Computed values

Compound & Symmetry & System & Functional & Remark & Result \\
\hline
Ba2CaRuO6 & I4/m, tetragonal & - & HSE06 & not the ground state & largest local magnetic moment (spin contribution) 1.162 Bohr magnetons \\
Cd2HgSTe2 & I-4m2, tetragonal & - & r2SCAN & - & mean atomic volume 31.8 Å3/atom \\
AgMn2InTe4 & I-42m & -0.75% biaxial strain in the (001) plane & mBJ & - & calculated electronic band gap 1.61 eV \\
PbZn3TeSe3 & Pm, monoclinic & - & r2SCAN & - & mean atomic volume 27.0 Å3/atom \\
TaRuBi & F-43m & - & LDA & - & mean atomic volume 19.8 Å3/atom \\
ordered K0.5Rb0.5AlSe2 & Pm, monoclinic & - & PET-OMAD-S (machine-learned potential) & - & ΔEf -1.09 eV/atom \\
RbGeSbI6 & P312, trigonal & - & TASK & - & calculated electronic band gap 3.11 eV \\
HfZrAuAg & P4mm, tetragonal & - & PET-MAD-S 1.6 (machine-learned potential) & - & lowest optical phonon frequency at Γ (imaginary shown as negative) 108.8 1/cm \\
HfAuIn & F-43m, cubic & biaxially strained by +2% in the (001) plane, cell otherwise fixed & MS0 & - & total energy per atom referenced to zero strain 14.39 meV per atom; mean in-plane stress (negative in compression) 5.169 GPa \\
SrMnCoAs2 & F222 & - & PBEsol & - & mean atomic volume 17.8 Å3/atom \\
ordered Ta0.5Nb0.5BiO5 & Amm2, orthorhombic & - & HSE06 & - & bulk modulus 72 GPa \\
ordered Hg0.75Zn0.25S0.75Te0.25 & R3m, rhombohedral & - & PET-MAD-S 1.6 (machine-learned potential) & - & lowest optical phonon frequency at Γ (imaginary shown as negative) 10.22 1/cm \\